compound & symmetry & system & theory & result \\
\hline
intermetallic Sc₃AuAl₃Sn₂ & P6̄2m & 197Au Mössbauer effect & DFT (r2SCAN) & gold quadrupole splitting Δ -0.91 mm/s; EFG tensor eigenvalue V_zz for Au -8.54 ×10²¹ V/m²; asymmetry parameter of the electric field gradient at Au 0.00 \\
intermetallic PdAuBi & Cmcm & 197Au Mössbauer effect & DFT (r2SCAN) & gold quadrupole splitting Δ -2.22 mm/s; EFG tensor eigenvalue V_zz for Au -20.5 ×10²¹ V/m²; asymmetry parameter of the electric field gradient at Au 0.37 \\
lanthanum yttrium gold silicide (LaYAuSi₃) & Fmmm & 197Au Mössbauer effect & DFT (r2SCAN) & gold quadrupole splitting Δ 0.95 mm/s; EFG tensor eigenvalue V_zz for Au 8.57 ×10²¹ V/m²; asymmetry parameter of the electric field gradient at Au 0.55 \\
BaFe₂IrO₆(O₂) & C2/m & 193Ir Mössbauer effect & DFT (r2SCAN) & iridium quadrupole splitting Δ -2.37 mm/s; EFG tensor eigenvalue V_zz for Ir -14.2 ×10²¹ V/m²; asymmetry parameter of the electric field gradient at Ir 0.72 \\